{"compound": "Al7BN8", "space_group": "Cm, No. 8", "system": "H-on-N substitution, ordered alloy, substitution at a 2a site surrounded by 1 boron and 3 aluminum atoms, on average 1.83 Å away", "method": "DD-RSH-CAM", "nearest-neighbour H–Al distance, charge state +2 [Å]": 1.93, "displacement of H from the lattice site in charge state +2 [Å]": 0.50, "nearest-neighbour H–B distance, charge state 0 [Å]": 1.20, "displacement of H from the lattice site in charge state 0 [Å]": 0.74, "nearest-neighbour H–B distance, charge state -1 [Å]": 1.21, "displacement of H from the lattice site in charge state -1 [Å]": 0.75}
{"compound": "AlN", "system": "H-on-N substitution", "method": "DFT-r2SCAN", "remark": "this charge state isn't settled", "nearest-neighbour H–Al distance, charge state -2 [Å]": 1.73, "displacement of H from the lattice site in charge state -2 [Å]": 1.31}